Computed values

Compound; Space group; Method; Remark; ΔE_mix vs. Pmn21 HMgOF and Pmn21 HHgOF [meV/atom]
H₂MgHgO₂F₂; No. 6; SCAN; doubtful: it includes the strain energy of another functional's geometry; 13.22